Computed values

transition-state theory with Eckart tunneling on ωB97M-V//ωB97X-D3(BJ) predicts that the bimolecular gas-phase insertion step SiCl2 + BCl3 → BCl2SiCl3 (remark: this method missed its lab check on rates; may be far slower at low pressure) has a base-10 logarithm of the limiting high-pressure rate constant k∞ in cm³ molecule⁻¹ s⁻¹ at 100 °C of -15.2, a base-10 logarithm of the limiting high-pressure rate constant k∞ in cm³ molecule⁻¹ s⁻¹ at 200 °C of -15.0, a base-10 logarithm of the limiting high-pressure rate constant k∞ in cm³ molecule⁻¹ s⁻¹ at 300 °C of -14.9 and a base-10 logarithm of the limiting high-pressure rate constant k∞ in cm³ molecule⁻¹ s⁻¹ at 400 °C of -14.7. transition-state theory with Eckart tunneling on CCSD(T)//ωB97X-D3(BJ) predicts that the gas-phase formation of SiHCl(CH3)2 and CH4 from SiH(CH3)3 and HCl by protonolysis (remark: the same calculation in ωB97M-V missed its lab check on rates) has a base-10 logarithm of the limiting high-pressure rate constant k∞ in cm³ molecule⁻¹ s⁻¹ at 100 °C of -35.7, a base-10 logarithm of the limiting high-pressure rate constant k∞ in cm³ molecule⁻¹ s⁻¹ at 200 °C of -30.9, a base-10 logarithm of the limiting high-pressure rate constant k∞ in cm³ molecule⁻¹ s⁻¹ at 300 °C of -27.7 and a base-10 logarithm of the limiting high-pressure rate constant k∞ in cm³ molecule⁻¹ s⁻¹ at 400 °C of -25.5. transition-state theory with Eckart tunneling on PBE0-D3(BJ)//ωB97X-D3(BJ) gives the gas-phase addition reaction of MoOCl4 with BH3 giving MoH(BH2O)Cl4 (remark: not checked against measurements; one step's saddle wasn't found in DFT; may be far slower at low pressure) a base-10 logarithm of the limiting high-pressure rate constant k∞ in cm³ molecule⁻¹ s⁻¹ at 100 °C of -13.3, a base-10 logarithm of the limiting high-pressure rate constant k∞ in cm³ molecule⁻¹ s⁻¹ at 200 °C of -13.2, a base-10 logarithm of the limiting high-pressure rate constant k∞ in cm³ molecule⁻¹ s⁻¹ at 300 °C of -13.1 and a base-10 logarithm of the limiting high-pressure rate constant k∞ in cm³ molecule⁻¹ s⁻¹ at 400 °C of -13.0. transition-state theory with Eckart tunneling on ωB97M-V//ωB97X-D3(BJ) predicts that the gas-phase conversion of CrO2Cl2 to CrO2(SiH3)Cl via silylation by Si2H6 with release of SiH3Cl (remark: not checked against measurements) has a base-10 logarithm of the limiting high-pressure rate constant k∞ in cm³ molecule⁻¹ s⁻¹ at 100 °C of -34.5, a base-10 logarithm of the limiting high-pressure rate constant k∞ in cm³ molecule⁻¹ s⁻¹ at 200 °C of -30.3, a base-10 logarithm of the limiting high-pressure rate constant k∞ in cm³ molecule⁻¹ s⁻¹ at 300 °C of -27.6 and a base-10 logarithm of the limiting high-pressure rate constant k∞ in cm³ molecule⁻¹ s⁻¹ at 400 °C of -25.6. transition-state theory with Eckart tunneling on PW6B95-D3(BJ)//ωB97X-D3(BJ) gives the gas-phase formation of SiI(CH3)3 and H2 from SiH(CH3)3 and HI by protonolysis (remark: the same calculation in ωB97M-V missed its lab check on rates) a base-10 logarithm of the limiting high-pressure rate constant k∞ in cm³ molecule⁻¹ s⁻¹ at 100 °C of -29.2, a base-10 logarithm of the limiting high-pressure rate constant k∞ in cm³ molecule⁻¹ s⁻¹ at 200 °C of -25.8, a base-10 logarithm of the limiting high-pressure rate constant k∞ in cm³ molecule⁻¹ s⁻¹ at 300 °C of -23.5 and a base-10 logarithm of the limiting high-pressure rate constant k∞ in cm³ molecule⁻¹ s⁻¹ at 400 °C of -21.8. transition-state theory with Eckart tunneling on r2SCAN-D4//ωB97X-D3(BJ) gives the gas-phase protolysis RuCp2 + HI → RuCpI + CpH (remark: the same calculation in ωB97M-V missed its lab check on rates) a base-10 logarithm of the limiting high-pressure rate constant k∞ in cm³ molecule⁻¹ s⁻¹ at 100 °C of -28.7, a base-10 logarithm of the limiting high-pressure rate constant k∞ in cm³ molecule⁻¹ s⁻¹ at 200 °C of -24.3, a base-10 logarithm of the limiting high-pressure rate constant k∞ in cm³ molecule⁻¹ s⁻¹ at 300 °C of -22.1 and a base-10 logarithm of the limiting high-pressure rate constant k∞ in cm³ molecule⁻¹ s⁻¹ at 400 °C of -20.7. transition-state theory with Eckart tunneling on ωB97M-V//ωB97X-D3(BJ) predicts that the gas-phase abstraction Ru(dmpd)2 + OH → Ru(CH3C(CH2)CHC(CH2)CH2)(dmpd) + H2O (dmpd: 2,4-dimethylpentadienyl) (remark: not checked against measurements; overstated, as the saddle lies below the reactants) has a base-10 logarithm of the limiting high-pressure rate constant k∞ in cm³ molecule⁻¹ s⁻¹ at 100 °C of -10.2, a base-10 logarithm of the limiting high-pressure rate constant k∞ in cm³ molecule⁻¹ s⁻¹ at 200 °C of -10.7, a base-10 logarithm of the limiting high-pressure rate constant k∞ in cm³ molecule⁻¹ s⁻¹ at 300 °C of -11.0 and a base-10 logarithm of the limiting high-pressure rate constant k∞ in cm³ molecule⁻¹ s⁻¹ at 400 °C of -11.2. transition-state theory with Eckart tunneling on CCSD(T)//ωB97X-D3(BJ) predicts that the gas-phase silylation SiH2Cl2 + SiH2Cl2 → SiH2ClSiHCl2 + HCl (remark: not checked against measurements) has a base-10 logarithm of the limiting high-pressure rate constant k∞ in cm³ molecule⁻¹ s⁻¹ at 100 °C of -50.1, a base-10 logarithm of the limiting high-pressure rate constant k∞ in cm³ molecule⁻¹ s⁻¹ at 200 °C of -42.5, a base-10 logarithm of the limiting high-pressure rate constant k∞ in cm³ molecule⁻¹ s⁻¹ at 300 °C of -37.5 and a base-10 logarithm of the limiting high-pressure rate constant k∞ in cm³ molecule⁻¹ s⁻¹ at 400 °C of -34.0.